Computed values

compound & space group & theory & mixing enthalpy with respect to P-6m2 NaBC and P-6m2 LiBC [meV atom⁻¹] \\
\hline
NaLiB2C2 & Pmm2 & RPA@r²SCAN & 30.27 \\